Simulation summary

Within rev-vdW-DF2, the band of the rock of CH3 bonded to N (the 2nd highest in wavenumber of 3 such; 2 modes per cell) at the reacting site after the step N-H* + SiMe2(NMe2)2 → N-SiMe(NMe2)2* + CH4 on (0001) face of beta-Si3N4 carrying 6.0 NH2 sites and 6.0 NH sites per nm² (simulation cell of 1.5 nm²) (remark: not checked against measurements; the product may have lower forms) is found to have an infrared intensity per cell for polarization perpendicular to the surface of 1.4 km/mol. Within HSE06 ΔSCF on r2SCAN geometries, a Zn atom (with a share of the trapped electrons; neighbours O at 1.99, 2.03 and 2.12 Å; nearest metal Ga at 2.46 Å; 4.63 Å from the defect) at interstitial H (charge -1; as a hydroxyl; nearest metals In at 2.6 Å, In at 2.6 Å, Ga at 2.7 Å, Ga at 2.8 Å and In at 2.8 Å) in low-density amorphous structure of InGaZnO4 at 5.24 grams per cubic centimetre (remark: not checked against measurements; a learned potential made the glass; metals trap two of the electrons, and in HSE06 such forms are almost never as stable as charge +1; without the cell's charged background, about 0.2 eV higher per unit of positive charge) is found to have a ΔBE(Zn 2p) relative to the Zn mean in the defect-free film of -0.09 eV. the gas-phase dissociation MoCl5(AsH3)⁺ (in loosely held pieces) → MoCl4(AsH3) + Cl⁺ was studied in ωB97M-V//ωB97X-D3(BJ) (remark: not checked against measurements), where its energy of dissociation at 0 K equals 6.67 eV. Within scalar-relativistic r2SCAN, a free pair of neutral zirconium and lanthanum atoms (lowest state found, φ defined by V(r) = (Z_1Z_2e²/4πε_0r)φ(r)) (remark: not checked against measurements) is found to have an interatomic screening function at 0.35 Å separation of 0.0912, an interatomic screening function at 0.4 Å separation of 0.0716, an interatomic screening function at 0.45 Å separation of 0.0578, an interatomic screening function at 0.5 Å separation of 0.0476, an interatomic screening function at 0.6 Å separation of 0.0326 and an interatomic screening function at 0.7 Å separation of 0.0221. HF attack on a Si(OH)3-OSiH3 cluster representing SiO2 with Si–O bond rupture in aqueous medium (4 additional explicit H₂O, etchant at 1 mol L⁻¹, associative reaction path) was studied in ωB97M-V/SMD//B3LYP-D4 (remark: this method missed its lab check; the change with temperature is unreliable), where its Gibbs free energy barrier at 80 °C (largest rise from the reactants or any preceding minimum) equals 70.4 kJ mol⁻¹ and its log10 of the Eyring rate constant per bond (s⁻¹) at 80 °C and 1 M etchant equals 2.5. a bilayer of MoSSe (Se-Mo-S from the bottom) on MoSe2 in AbA AcA stacking (sites lettered from the bottom, anions in capitals, strained to a common lattice) was studied in rev-vdW-DF2 (remark: not checked against measurements), where its electrostatic potential step Δφ across the slab (vacuum above minus below) equals -735.1 mV. an extra Li atom in amorphous SiOCN with 11% H (charge 0, mean over cells' lowest sites) was studied in r²SCAN (remark: not checked against measurements; the glass is a bond-switching model; charge or spin leaves the guest in some cells), where its solution energy referenced to bulk Li equals -0.07 eV and its solution energy relative to a free Li atom equals -1.65 eV. A C atom (in C12H33HfN4; bonded to 3 H and C; C-C 1.51 Å) of reacted Hf(NEtMe)4 (turned into C12H33HfN4 (with H from the slab, on O)) on Si(100)-(2×1) with one OH and one H coadsorbed on each dimer in a non-alternating arrangement along the row (coverage 0.42 × 10¹⁴ cm⁻²) was studied in r2SCAN+rVV10 (remark: other products may be lower), where its minimum C–H bond length equals 1.09 angstrom, its largest bond length d(C–H) equals 1.10 angstrom and its vertical offset Δz from the highest non-H atom of the pre-adsorption surface equals 2.2 angstrom. Within r²SCAN, an additional iridium atom in the amorphous TiSi matrix (relaxed from the largest voids, site-averaged) (remark: a learned potential made the glass) is found to have an Ir Bader charge at the local minimum of -2.21 e, an Ir Bader volume at the local minimum of 22.5 Å^3, a local magnetic moment of Ir in the relaxed position of 0.0 μ_B and a separation of the iridium atom from its closest neighbor in the relaxed state of 2.33 angstrom. Cu-site Sb in cuprite Cu2O (atoms exchanged with reservoirs of the pure elements) was studied in HSE (remark: not checked against measurements), where its E_form at the VBM (q = -2) equals 5.50 eV. Within LC-ωPBE-D3(BJ)/SMD//B3LYP-D4, Si–Si bond cleavage in the silicon cluster model Si(OH)3-SiH3 by HF and H3O⁺ in aqueous solution (microsolvated by 3 additional H2O, c(preassociated etchant) = 1 mol/L, competing associative path, not the lowest path found) (remark: this method missed its lab check) is found to have a Gibbs free energy barrier at 25 °C (largest rise from the reactants or any preceding minimum) of 123.8 kJ mol⁻¹. Within r2SCAN-D4//ωB97X-D3(BJ), the gas-phase ion-pair formation e⁻ + SiH2(OMe2) → SiH(OMe2)⁺ + H⁻ + e⁻ (remark: not checked against measurements) is found to have a minimum energy thermochemically required for the reaction at 0 K of 8.62 eV. Within optB88-vdW//rev-vdW-DF2, cleavage of hydrogen from surface-bound Ni(CH2CHCH2), with Ni(CH2CHCH) and H both staying adsorbed, on NiSi2(111) terminated by silicon (remark: the same calculation in rev-vdW-DF2 missed its lab check; the barrier may be too low, as DFT didn't follow the whole path) is found to have a forward activation barrier from the adsorbed reactant of 1.90 eV. Within r²SCAN, a Ga atom (bonded to 4 O and 1 H; to 4 O without the defect; 1.73 Å from the defect) at an O vacancy holding one H (charge -1; as H on metal; the missing O was bonded to 1 In, 1 Ga and 2 Zn; nearest metals Zn at 2.1 Å, In at 2.3 Å, Zn at 2.3 Å, Ga at 2.5 Å and Ga at 3.4 Å) in amorphous In-Ga-Zn oxide (In:Ga:Zn = 1:1:2) (remark: such values missed their lab check; a learned potential made the glass; metals trap two of the electrons, and in HSE06 such forms are almost never as stable as charge +1; includes a lasting rearrangement of the glass) is found to have a NQCC C_Q for Ga-71 of 22.8 MHz and a η_Q of 0.88. SiH2I2 adsorbed on the hydroxylated anatase TiO2 (001) surface (4.7 terminal OH nm⁻²) (non-dissociative adsorption, θ = 0.78 nm⁻²) was studied in r2SCAN+rVV10 (remark: not checked against measurements; the real surface's reconstruction is left out; at best metastable, as a reacted form is lower in r2SCAN+rVV10), where its binding energy to the surface (negative if bound) equals -0.57 eV. Within r2SCAN+rVV10, wurtzite-structure Al0.67Sc0.33N with 16.7% of its cation sites occupied by Y (unstressed, disorder represented by a single Al24Sc16Y8N48 quasirandom cell) is found to have an effective coordination of N atoms of 3.6 and a mean N bond length of 1.994 angstrom. Within LAK on r2SCAN geometries, an O atom (bonded to 2 Ga and 2 Zn at 1.96 to 2.13 Å) in Ga-Zn-O in the amorphous phase (Ga:Zn at. ratio 2:1) (no defects, quench #2) (remark: such values missed their lab check; a learned potential made the glass) is found to have a C_Q (e²qQ/h) of ¹⁷O of -2.72 MHz. a complex of added fluorine and a trivalent carbon center (back-bonded to three Si) near the interface in SiO2-covered polar-face 4H-SiC (0.9 Å from the SiO2/4H-SiC(000-1) C-face interface (interface 2), on the 4H-SiC side) was studied in HSE (remark: one site in one model), where its net spin polarization N↑ − N↓ in charge state 0 equals 0.00 μ_B, its nearest-neighbor distance of the F atom, to C, charge state 0 equals 1.423 angstrom and its IAO-based partial atomic charge on F at total charge 0 equals -0.31 e. rutile-type TiO2 with 2 substitutional Sc on the Ti sublattice and 1 vacancy on the O sublattice per 8-formula-unit cell (most stable of the arrangements considered, (110) epilayer, 0% equibiaxial strain, symmetry Imm2) was studied in LDA (remark: not checked against measurements; for one orientation of the dopants), where its calculated E_g equals 2.3 eV. Within HSE06 on r2SCAN geometries, an In atom (neighbours O at 2.07, 2.13, 2.14 and 2.26 Å; nearest metal Ga at 2.93 Å; 1.91 Å from the defect) at an O vacancy (charge +1; the missing O was bonded to 2 In and 1 Ga; nearest metals Ga at 1.7 Å, In at 1.9 Å, In at 2.7 Å, Ga at 3.1 Å and Ga at 3.3 Å) in In-Ga-O in the amorphous phase (In:Ga at. ratio 1:1) (remark: not checked against measurements; a learned potential made the glass; this method's Ga and In couplings were 30 to 70% too small in two measured radicals; the isotropic part lacks core polarization; this form is never the stable one in HSE06) is found to have an isotropic part of the ¹¹⁵In hyperfine tensor of 1682 MHz, a smallest-magnitude eigenvalue of the In-115 hyperfine matrix of 1614 MHz, a ¹¹⁵In A-tensor principal value (middle by absolute value) of 1617 MHz and a principal ¹¹⁵In hyperfine coupling constant of greatest magnitude of 1813 MHz. the formation of [Pd(C6H4N3)(H2O)3]⁺ from [Pd(H2O)4]²⁺ and C6H4N3⁻ with release of H2O in aqueous solution (ligand, in any protonation state: benzotriazole) was studied in ωB97M-V/SMD//B3LYP-D4 with 12 explicit outer waters (remark: this method missed its lab check; the method's mean absolute error on like measurements is 1.8 log units; a structure keeps a stray imaginary mode), where its log K for binding at 25 °C equals 11.8 and its standard Gibbs free energy change for the reaction at 25 °C equals -67.4 kJ mol⁻¹. Within ωB97M-V//PBE0-D3(BJ), the gas-phase reaction MoOCl4 + SiH4 → Mo(O)HCl3 + SiH3Cl (remark: not checked against measurements) is found to have a ΔH^‡ at 298 K for one step, referenced to isolated reactants of 77.0 kJ mol⁻¹, a single-step activation free energy from separated reactants at 298 K and 1 bar of 118 kJ mol⁻¹, a single-step activation free energy from separated reactants at 500 K and 1 bar of 146 kJ mol⁻¹ and a single-step activation free energy from separated reactants at 700 K and 1 bar of 175 kJ mol⁻¹. Within RPBE//rev-vdW-DF2, CH2C(CH)OH adsorbed on Ir(111) (remark: the same calculation in rev-vdW-DF2 missed its lab check) is found to have a formation energy relative to CH4(g), H2O(g) and H2(g) of 3.95 eV. Within r2SCAN with semicore states, an In atom (bonded to 5 O at 2.08 to 2.26 Å) in In-Ga-O in the amorphous phase (In:Ga at. ratio 1:5) (no defects, quench #2) (remark: such values missed their lab check, which had only other elements; a learned potential made the glass) is found to have a C_Q(¹¹⁵In) of 282 MHz. the gas-phase dissociative electron attachment e⁻ + SnMeCl2 → SnMeCl + Cl⁻ was studied in r2SCAN-D4//ωB97X-D3(BJ) (remark: not checked against measurements), where its minimum energy thermochemically required for the reaction at 0 K equals -0.86 eV. Within HISS, a-In-Ga-Zn-O (In:Ga:Zn = 1:2:1) containing an O_i defect (at a site where it rests at charge 0 as a peroxide ion, with O bonded to Ga at 1.87 Å, Zn at 2.22 Å, and O bonded to Zn at 1.96 Å, In at 2.15 Å, Fermi level at the conduction band minimum, against ½O2) (remark: a learned potential made the glass; not checked against measurements, and a related check on crystals missed; a single hole may be bound too weakly; one site in one model) is found to have a defect formation energy, q = -1 of 0.48 eV. Within ωB97M-V//r2SCAN+rVV10, tricarbonyl(cycloheptatriene)molybdenum adsorbed on a full inhibitor layer of bis(dimethylamino)dimethylsilane (bound by SiMe2(NMe2)2 + H* → SiC4H12N* + C2H7N; 1.8 per nm²) on a-Al2O3 with an OH site density of 7.2 sites/nm² (supercell area of 1.11 nm²) (remark: not checked against measurements; one patch of a glass that a learned potential made; the slab has a lower form) is found to have a non-dissociative adsorption energy (negative if bound) of -0.74 eV. Within r2SCAN-D4//ωB97X-D3(BJ), the insertion reaction Ta(CH3)3Cl2 + SiH2 → Ta(SiH2Cl)(CH3)3Cl in the gas phase (remark: the same calculation in ωB97M-V missed its lab check on transition metals' reaction enthalpies; the bond is only partly broken in the product) is found to have an enthalpy of reaction at 298 K of -161.9 kJ mol⁻¹. Si-site W in 4H-SiC (4H polytype, charge 0, spin 1, on the quasi-cubic site of Si, about C3v symmetry, nucleus: Si with 4 C at 1.87 to 1.89 Å, 3.2 Å from the atom with the most spin, mean of 3 alike) was studied in HSE (remark: the isotropic part lacks core polarization), where its ²⁹Si A-tensor principal component of least magnitude equals -28.3 MHz, its intermediate-magnitude principal value of the ²⁹Si hyperfine tensor equals -28.4 MHz and its ²⁹Si A-tensor eigenvalue of greatest magnitude equals -33.1 MHz. C-doped antipolar orthorhombic Pbca HfO2 with 12.5% of the cation sites occupied by C (unstressed, disorder represented by a single Hf28C4O64 quasirandom cell) was studied in GGA-PBEsol (remark: not checked against measurements), where its shortest axis of the pseudocubic unit cell equals 5.029 angstrom, its median of the three pseudocubic lattice parameters equals 5.062 angstrom and its longest pseudocubic lattice parameter equals 5.223 angstrom. the intermediate in the aqueous cleavage of the Si-N bond of SiH-NH at a corner of the cage Si4(NH)6, whose other corners bear H (a cluster model of silicon nitride) by HF2⁻ (3 further explicit waters, etchant at 1 mol/L, associative path; at this point: adduct) was studied in B3LYP-D4/C-PCM, where its d(Si–N) for the bond to the leaving group equals 2.170 angstrom, its interatomic distance between Si and F in the new bond equals 1.713 angstrom and its bond angle between the newly attached and departing groups equals 171 deg. Within r2SCAN ΔSCF on HSE06 geometries, an O atom (bonded to 1 H at 0.97 Å, 1 Zn at 2.03 Å and 2 In at 2.12 to 2.33 Å; bonded to the added H; 5.4 Å into the amorphous InGaZnO4 from the interface) at Al on Ga's site with added H (charge +1; 6.1 Å into the amorphous InGaZnO4 from the interface) in a stack of amorphous InGaZnO4 capped with amorphous HfO2 (remark: atoms' shifts narrowly missed their lab check; one small model of the interface) is found to have an O 1s BE shift vs. the same atom without the defect of 2.62 eV.